[PBEsol] Ba1 Ca3 Te4 (P4/mmm): electron effective mass = 0.34 m₀
[r2SCAN] Br1 Cd1 Cl5 Rb1 Y1 (P1): electron effective mass = 0.75 m₀